DFT results

| Compound | Functional | Remark | Electronic dielectric constant | Static dielectric constant |
|---|---|---|---|---|
| amorphous Si0.57Ca0.43O0.94N0.42 | r²SCAN+rVV10 | a learned potential made the glass | 3.11 | 10.0 |
| amorphous Si38Ge31Se31 | r²SCAN+rVV10 | a learned potential made the glass | 12.8 | 16.5 |
| amorphous TiO2-Ta2O5 (26.6 mol% Ta2O5, balance TiO2) | r²SCAN+rVV10 | a learned potential made the glass | 5.05 | 25.9 |
| amorphous Si0.91B0.09O1.33N0.42 | r²SCAN+rVV10 | a learned potential made the glass | 2.52 | 4.71 |